Simulation summary

Formula	Space group	Theory	Remark	Lead of parallel spins by the RPA [meV per magnetic atom]
BaV₃O₈	#11	the RPA on the spins' coupling (on r²SCAN+U's orbitals)	too small to rank the orders	-1
Al2VO5	Cmcm	the RPA on the spins' coupling (on r²SCAN+U's orbitals)	too small to rank the orders	0.0